Calculated properties

Task: estimate the one-shot HSE06 on r2SCAN+rVV10 orbitals and geometries result for a free-standing ZrO2 slab (parent phase: polar orthorhombic Pca21, orientation: (001), cation layers: 6) (polar c axis, 1 × 2 in-plane cell, 2 OH⁻/H⁺ pairs (OH⁻ added to the positive face, H⁺ to the negative face), 1 substitutional La_Zr and 1 interstitial H per 53 Å² cell, dopants at the positive face in its outermost cation layer) (remark: the same calculation in r2SCAN+rVV10 missed its lab check; includes a rearrangement of a face with the dopants in the middle).
Answer: segregation energy from the film's middle (negative if favorable) -1.599 eV per La